With PBEsol, we obtain for SnAuY2 (space group Amm2, no. 38) a bulk elastic modulus of 80 GPa.